DFT results

GGA-PBEsol run on In2PSb in R3m, +0.75% uniaxial strain along [0001] finished: atomic volume = 29.7 A^3/atom
EAM (force field) run on Ti2PdPt in Pmm2 (remark: without LO-TO splitting) finished: highest-frequency Γ mode without LO–TO splitting = 260 cm^-1